compound & symmetry & case & method & result & expt. \\
\hline
Mg2CdAsP & Pmm2 & 3 + 3 superlattice & PBEsol & formation energy per atom -0.36 eV atom⁻¹ & - \\
IrCo$_2$Pt & C2/m, No. 12 & - & SCAN & net magnetization 1.15 μB per atom & - \\
titanium(IV) selenide & - & atomically thin sheet, bilayer, 0° twist, Se over deeper-lying Se & r2SCAN+D3(BJ) & a-axis lattice constant 3.537 Å; average nearest-neighbour interatomic distance 2.548 Å; height difference Δz between the highest and lowest atoms 9.133 Å; centre-to-centre interlayer spacing 6.080 Å & - \\
RbKCl2 & P4/mmm & 1 + 1 superlattice & PET-OMAD-S (machine-learned potential) & Hill-averaged shear modulus G$_H$ 10.88 GPa; E$_{VRH}$ 27.72 GPa; VRH Poisson's ratio 0.274; longitudinal sound velocity v$_l$ (polycrystalline) 3.457 km/s; v$_t$ (polycrystal) 1.928 km/s; Debye temperature from elastic constants 211.2 K & K0.5Rb0.5Cl (alloy, rock salt, Fm-3m): shear modulus 8.34 GPa (300 K, Hill average from single-crystal constants, resonance), Poisson's ratio 0.288 (300 K, Hill average from single-crystal constants, resonance), longitudinal speed of sound 3.393 km/s (300 K, Hill average from single-crystal constants, resonance), transverse speed of sound 1.851 km/s (300 K, Hill average from single-crystal constants, resonance), Debye temperature 191 K (300 K, from elastic constants, Hill average from single-crystal constants, resonance) \\
BaPbTi$_2$O$_6$ & Pmc2$_1$, No. 26 & m/n superlattice, m = 2, n = 2 & PBEsol & mean Pb–neighbor distance (12 nearest neighbors) 2.819 Å & - \\
SnSi$_2$GeO$_8$ & P$\bar{4}$m2, No. 115 & m/n superlattice, m = 1, n = 1 & SevenNet-l3i5 (machine-learned potential) & formation energy per atom -2.05 eV atom⁻¹ & - \\
MnRuO$_3$ & R3c, No. 161 & - & WC & net magnetization 0.60 μB per atom & - \\
Mg2Zn2SSe2Te & Fmm2 & 1 + 1 superlattice & PBE & formation energy per atom -0.90 eV atom⁻¹ & - \\